Simulation summary

Compound, System, Method, Remark, ⁴⁷Ti principal hyperfine coupling constant (smallest in magnitude) [MHz], ⁴⁷Ti hyperfine matrix eigenvalue with the second-largest absolute value [MHz], ⁴⁷Ti principal hyperfine coupling constant (largest in magnitude) [MHz], Core contribution to A_iso(⁴⁷Ti) [MHz]
anatase (TiO2), "nearest-neighbor V_{O}–V_{Ti} pair, charge -1, spin 1/2, about Cs symmetry, nucleus: Ti with 6 O at 1.80 to 2.18 Å, 1.98 Å from the atom with the most spin, mean of 2 alike", HSE06, this charge is never the stable one, 4.18, 4.53, 4.77, -1.43